First-principles data

- antimony diffusion along the Si²⁺–O–Si⁴⁺ bridge (across site 5, ∠Si–O–Si = 130°) in Si(111)/SiO2 interface model A strained by +0.4%: hybrid DFT (HSE06) activation barrier E_a for the diffusion jump 0.61 eV
- O→Si⁴⁺→O hopping pathway for O in a-SiO2 at ε = +5.0% (structure G, site 62, θ(Si–O–Si) = 130°, 134°): HSE06 (CP2K, on relaxed structures) activation barrier E_a for the diffusion jump 1.61 eV
- Si migration along O-Si⁴⁺-O at the Si(111)/SiO2 interface (model A, around site 16, Si-O-Si angles 139° and 152°): r²SCAN (VASP, relaxed, force limit: 0.015) activation barrier E_a for the diffusion jump 2.45 eV
- S hopping along Si³⁺-O-Si⁴⁺ at a Si(110)/SiO2 interface, model C (across 12: Si-O-Si 136°): r²SCAN (CP2K, relaxed, arrangements: 3, test path: True) activation barrier E_a for the diffusion jump 0.88 eV
- P jump between two O neighbors of Si⁴⁺ in amorphous SiO2 (structure A, around site 79, Si-O-Si = 137° and 138°): HSE06 (VASP, on relaxed structures, arrangements: 3, force limit: 0.1, test path: True) activation barrier E_a for the diffusion jump 1.28 eV
- boron migrating across the O–Si(IV)–O unit around site 126 (162° and 131° Si–O–Si bridges) in SiO2 glass with a single oxygen vacancy: r²SCAN (VASP, relaxed, force limit: 0.029, mesh: 1) activation barrier E_a for the diffusion jump 2.45 eV
- As jump along Si⁺–Si²⁺–O at a thick SiO2/Si(001) interface with roughness (model A, entry no. 16, r(Si–Si) = 2.37 Å, θ(Si–O–Si) = 136°): HSE06 (VASP, on a learned potential's structure, spin orbit: False) activation barrier E_a for the diffusion jump 1.58 eV
- Li jump along O–Si⁴⁺–O in Si(001)/SiO2 interface model A strained by +1.0% with a net charge of +1 (around 30, Si–O–Si bond angles of 161° and 154°): r²SCAN (CP2K, on a learned potential's structure, repeats: 2x2x1) activation barrier E_a for the diffusion jump 0.83 eV
- H hopping along Si⁰-Si¹⁺-O at a Si(001)/SiO2 interface, model A (entry 16: Si-Si 2.34 Å, Si-O-Si 139°) with charge +1: r²SCAN (VASP, relaxed, mesh: 1, repeats: 2x1x1) activation barrier E_a for the diffusion jump 1.41 eV